Computed values

| formula | space group | functional | result |
|---|---|---|---|
| trigonal IrCuSn₂ | P-3m1 | r²SCAN | R(450 nm) 58 %; R(550 nm) 57 %; R(633 nm) 59 %; R(650 nm) 59 % |
| tetragonal CsK₂VSe₄ | I-42m | r²SCAN+rVV10 | atomic volume 36 Å³ per atom |
| Ru2AlSn | P4/mmm | r²SCAN | DOS at EF with SOC 0.37 per eV per atom |
| monoclinic MnPo₂O₆ | P2₁/c | r²SCAN+U | Mn-site μ_spin magnitude (incl. SOC) 2.58 μ_B; total ms (with SOC) 2.98 μB per formula unit |
| La2Ni2Rh | Immm | r²SCAN | dNN(Ni–Ni) 2.41 Å; shortest Ni–Rh distance 2.62 Å; shortest La–Ni distance 2.87 Å |
| cubic VMn₂Ir | Fm-3m | r²SCAN | formation energy per atom -0.4 eV/atom |
| monoclinic CaFe₅O₇ | P2₁/m | r²SCAN+U | hole effective mass along c 2.3 m₀ |
| tetragonal La₂In₃ | P4/mbm | r²SCAN | electronic DOS at the Fermi energy 0.64 per eV per atom |